DFT results

r2SCAN with HSE06 band edges predicts that a vacancy on the O sublattice in Lu3O6Sc [R-3] (Wyckoff position 18f (0.03, 0.21, 0.4), at the chemical potential limit most favorable to the defect) has a defect formation energy with EF halfway between the VBM and CBM of -0.46 eV.